Calculated properties

| Compound | Space group | Case | Method | Remark | Result |
|---|---|---|---|---|---|
| Co₂Zr₃Mg(110) | P4/mmm | 4.3 Å thick | HSE06 | doubtful: it includes the strain energy of another functional's geometry | surface energy 1.55 J/m2 |
| InNbTi₂(110) | P4/mmm | 9.4 Å thick | HSE06 | doubtful: it includes the strain energy of another functional's geometry | surface energy 1.93 J/m2 |
| AlGa₇P₈ | Pm | neutral phosphorus monovacancy (VP) (site 4 of 6), 32-atom host supercell | r²SCAN | - | net spin moment of the cell 1 μB; largest spin moment on one atom 0.159 μB |
| Ca2MgIn6 | P-3m1 | (10-10) surface, 11.1 Å film | HSE06 | doubtful | density of states within about 0.2 eV of the Fermi level 0.322 states/eV per atom |